Computed values

Compound; Space group; Case; Functional; Curie–Weiss temperature Θ_CW from a spin-model fit to HSE06 energies of magnetic orders [K]
manganese iron tantalum oxide Mn2FeTaO6; #146; transition: Néel; HSE06 fit to orders; -320